Calculated properties

Calculations on the Ge–vacancy complex (GeSi–VN) in beta-silicon nitride [P6$_{3}$/m, #176] (charge -2, spin 1/2, on the N site with 3 Si at a mean 1.74 Å, about Cs symmetry, nucleus: N with 2 Si at 1.69 to 1.72 Å and 1 Ge at 2.01 Å, 2.01 Å from the atom with the most spin) with PBEsol on HSE06 geometries yield an isotropic ¹⁴N hyperfine coupling a of -2.51 MHz, an axial ¹⁴N hyperfine coupling b (A∥ = a + 2b) of -0.17 MHz, a quadrupole coupling eQVzz/h of ¹⁴N of -2.79 MHz and a net spin on the atom (in its Voronoi cell) of -0.003 electrons.